Computed values

ZrF₃-NHZr(OH)₃ + HF/H₃O⁺ reaction (aq, Zr–N cleavage, cluster model of oxidized Zr nitride surface), route starting with metal binding of the new group, in 1 M pre-associated etchant with 3 extra explicit solvent waters
functional: ωB97M-V/SMD//B3LYP-D4
remark: this method missed its lab check; includes the metal's uptake of water; the metal may hold too few waters; forms with a further bridge, which can be much lower, were left out
free energy of the second transition state (Zr–N bond breaking) relative to the isolated reactants at 25 °C: -198.1 kJ/mol
product-complex free energy at 25 °C, referenced to the free reactants: -313.4 kJ/mol

aqueous cleavage of the Si-O bond of Si(OSiH3)2(SiH3)-OSiH3 (a cluster model of silicon's native oxide) by H3PO4, microsolvated by 3 extra waters, 1 mol/L etchant, associative route
functional: LC-ωPBE-D3(BJ)/SMD//B3LYP-D4
remark: this method missed its lab check; in ωB97M-V/SMD it lies below a neighboring minimum, so is no barrier from that side
Gibbs free energy of TS2 (Si–O bond cleavage with H transfer) relative to the separated reactants at 25 °C: 64.9 kJ/mol